Calculated properties

Formula & System & Method & Result \\
\hline
[Ga(C$_{6}$H$_{5}$O$_{2}$)(H$_{2}$O)$_{4}$]2+ in water & octahedral, singlet, ligand bound by 1 phenolic O and 1 phenolic OH, protonated at coordinated phenolic O; ligand, in any protonation state: catecholate & ωB97M-V/SMD//B3LYP-D4 with no outer waters & Wiberg bond order from Ga to the ligand's phenolic O 0.57; Wiberg bond order from Ga to the ligand's phenolic OH 0.33; smallest WBI between Ga and a coordinated water molecule 0.38; maximum Ga–OH₂ Wiberg bond index 0.40 \\
[Ga(C$_{6}$H$_{5}$O)(H$_{2}$O)$_{5}$]2+ in water & octahedral, singlet, ligand bound by 1 phenolic O; ligand, in any protonation state: phenolate & ωB97M-V/SMD//B3LYP-D4 with no outer waters & Wiberg bond order from Ga to the ligand's phenolic O 0.60; smallest WBI between Ga and a coordinated water molecule 0.37; maximum Ga–OH₂ Wiberg bond index 0.38 \\